First-principles data

With r2SCAN, we obtain for NiCu4Au5 (P4/mmm) a states at Fermi level with spin-orbit coupling of 0.36 per eV per atom.
Calculations on CaCuIrO5 (P1) with r2SCAN yield a states at Fermi level with spin-orbit coupling of 0.34 per eV per atom and a cohesive energy with spin-orbit coupling of 4.72 eV/atom.
Calculations on Ta4Fe4Si7 (I4/mmm) with r2SCAN yield a states at Fermi level with spin-orbit coupling of 0.42 per eV per atom and a cohesive energy with spin-orbit coupling of 5.87 eV/atom.
With r2SCAN, we obtain for Hf6MnSn2 (P-62m) a states at Fermi level with spin-orbit coupling of 0.64 per eV per atom.
With r2SCAN, we obtain for Y2Au (Cmc21) a states at Fermi level with spin-orbit coupling of 0.78 per eV per atom.
With r2SCAN, we obtain for Ag4Au2Sn (C2/m) a states at Fermi level with spin-orbit coupling of 0.22 per eV per atom.
With r2SCAN, we obtain for CaPt2Sn (P63/mmc) a states at Fermi level with spin-orbit coupling of 0.52 per eV per atom.
With r2SCAN, we obtain for L21 TmPd2Sn a states at Fermi level with spin-orbit coupling of 0.42 per eV per atom.
With r2SCAN+U, we obtain for BiCoFeO5 (Pbam) a states at Fermi level with spin-orbit coupling of 0.17 per eV per atom.
With r2SCAN, we obtain for MgPd5Pt2 (Pbam) a states at Fermi level with spin-orbit coupling of 1.13 per eV per atom.
Calculations on Ba7Au2N2 (C2/m) with r2SCAN yield a states at Fermi level with spin-orbit coupling of 0.67 per eV per atom.
Calculations on Na3NpZr2S6 (C2/m) with r2SCAN yield a states at Fermi level with spin-orbit coupling of 0.35 per eV per atom.